Formula; Space group; System; Functional; Remark; Result
inverse Heusler Fe2CoSi; F-43m; -; HSE; -; "N(E) within ~0.2 eV of EF 0.538 states/eV per atom; spin polarization ratio near the Fermi energy -50.64 %; largest atomic spin magnetic moment 3.015 μ_B"
Sn2PtS3Se3; P3m1; Ga substituting for Sn (site 1 of 2), 12.5% Ga; r2SCAN+D3(BJ); doubtful: the moment doesn't fit the electron count, so bands are partly filled on this k-mesh; "total spin magnetic moment of the cell 0.588 μ_B; largest atomic spin magnetic moment 0.055 μ_B"
Ca2W2N5(110) surface; #12; t_film = 14.0 Å; r²SCAN; -; valence band maximum below the vacuum level 1.79 eV
MgCdHg2S4; #121; -; HSE; -; hole effective mass mh* harmonically averaged over directions 0.371 mₑ